PBE predicts that Fe3Ni3P4Cl4 (Imm2) (remark: not the ground state) has a heat of formation of -0.17 eV per atom.